First-principles data

Heusler MnNi₂Ge (space group Fm3̄m), (110) slab, 6.1 Å thick layer; LDA (remark: doubtful: it includes the strain energy of another functional's geometry); specific surface energy 1.83 J m⁻²
tetragonal CaN₂ (space group I4/mmm), (100) slab, 5.3 Å thick layer; LDA (remark: doubtful: it includes the strain energy of another functional's geometry); specific surface energy 0.81 J m⁻²
Zr₂CS MAX phase, (112̄0) slab, 8.5 Å thick layer; revPBE (remark: doubtful: it includes the strain energy of another functional's geometry); specific surface energy 2.14 J m⁻²
tetragonal RuAl₂ (space group I4/mmm), (100) slab, 6.3 Å thick layer; MACE-MPA-0+D3(BJ) (machine-learned potential); specific surface energy 2.68 J m⁻²
monoclinic VMoNi₄ (space group C2/m), (110) slab, 7.4 Å thick layer; PBE; specific surface energy 2.82 J m⁻²
WGe (space group P213), (001) surface, 12.5 Å film; PBEsol (remark: doubtful: it includes the strain energy of another functional's geometry); specific surface energy 2.01 J m⁻²
Sc2InAl3N6 (space group P31m), (10-10) surface, 4.9 Å film; PBEsol; specific surface energy 1.72 J m⁻²
tetragonal ordered Ta₀.₅Nb₀.₅C (space group P4/mmm), (110) slab, 4.5 Å thick layer; optB88-vdW (remark: doubtful: it includes the strain energy of another functional's geometry); specific surface energy 1.98 J m⁻²
rhombohedral SrCaSTe (space group R3m), (112̄0) slab, 4.4 Å thick layer; PBE; specific surface energy 0.48 J m⁻²
GaPO4 (space group I-4), (100) surface, 7.4 Å film; MACE-MPA-0+D3(BJ) (machine-learned potential); specific surface energy 0.99 J m⁻²
trigonal Si₂CGe (space group P3m1), (112̄0) slab, 3.4 Å thick layer; r²SCAN (remark: doubtful: it includes the strain energy of another functional's geometry); specific surface energy 0.41 J m⁻²
alpha-quartz GeO2 (space group P3221), (0001) surface, 5.6 Å film; rigid-ion Morse (force field); specific surface energy 2.29 J m⁻²
hexagonal Ni₃Sn (space group P6₃/mmc), (0001) slab, 8.4 Å thick layer; PBEsol; specific surface energy 1.66 J m⁻²
Ta2NbC3 (space group P-3m1), (10-10) surface, 10.9 Å film; SevenNet-0 (machine-learned potential); specific surface energy 3.10 J m⁻²
AgAlTe2 (space group R-3m), (11-20) surface, 4.1 Å film; PBE; specific surface energy 0.00 J m⁻²
monoclinic ordered Hg₀.₂₅Zn₀.₇₅S (space group Cm), (010) slab, 3.9 Å thick layer; PBEsol+D3(BJ) (remark: doubtful: it includes the strain energy of another functional's geometry); specific surface energy 0.64 J m⁻²
tetragonal TiRuNiAl (space group P4mm), (110) slab, 4.3 Å thick layer; LDA (remark: doubtful: it includes the strain energy of another functional's geometry); specific surface energy 2.38 J m⁻²
monoclinic HfTiGe₂Si₂ (space group C2), (100) slab, 4.4 Å thick layer; RPBE (remark: doubtful: it includes the strain energy of another functional's geometry); specific surface energy 1.12 J m⁻²
Al2O3 (space group R3m), (11-20) surface, 6.0 Å film; rigid-ion Morse (force field); specific surface energy 2.31 J m⁻² [observed: Al2O3 (phase not stated): mean surface energy = 0.905 J/m² (face)]
trigonal ordered GaAs₀.₅Sb₀.₅ (space group P3m1), (112̄0) slab, 6.2 Å thick layer; PBEsol; specific surface energy 0.53 J m⁻²
orthorhombic WMo₂ (space group Fmmm), (010) slab, 11.2 Å thick layer; PBE; specific surface energy 2.93 J m⁻²
MgCd2SeTe2 (space group Cm), (010) surface, 4.5 Å film; LAK (remark: doubtful: it includes the strain energy of another functional's geometry); specific surface energy 0.29 J m⁻²
AgBiAsI (space group R3m), (11-20) surface, 6.2 Å film; PET-OMat-S (machine-learned potential); specific surface energy 0.22 J m⁻²
tetragonal Sc₂Ni₂Sn (space group P4/mbm), (100) slab, 10.7 Å thick layer; r²SCAN (remark: doubtful: it includes the strain energy of another functional's geometry); specific surface energy 1.51 J m⁻²
trigonal ordered Ga₀.₅Al₀.₅N (space group P3m1), (112̄0) slab, 6.3 Å thick layer; RPBE (remark: doubtful: it includes the strain energy of another functional's geometry); specific surface energy 1.79 J m⁻²
ZnSnO3 (space group C2/m), (001) surface, 15.3 Å film; MACE-MPA-0 (machine-learned potential); specific surface energy 0.84 J m⁻²
cubic MnPtSb (space group F4̄3m), (110) slab, 4.4 Å thick layer; PBE; specific surface energy 0.99 J m⁻²
wurtzite InN (space group P6₃mc), (112̄0) slab, 5.3 Å thick layer; MACE-MPA-0 (machine-learned potential); specific surface energy 1.38 J m⁻²
monoclinic SiGe₂N₄ (space group P2₁/m), (010) slab, 6.0 Å thick layer; r²SCAN; specific surface energy 2.40 J m⁻²
monoclinic Au₂Cu₃ (space group C2/m), (001) slab, 11.1 Å thick layer; PW91 (remark: doubtful: it includes the strain energy of another functional's geometry); specific surface energy 1.42 J m⁻² [observed: Cu0.6Au0.4 (alloy): mean surface energy = 0.93 J/m² (1123 K)]
trigonal ordered In₀.₅Sc₀.₅N (space group P3m1), (112̄0) slab, 7.1 Å thick layer; PBEsol; specific surface energy 1.54 J m⁻²
MoN (space group P63/mmc), (10-10) surface, 7.4 Å film; PBEsol; specific surface energy 2.36 J m⁻²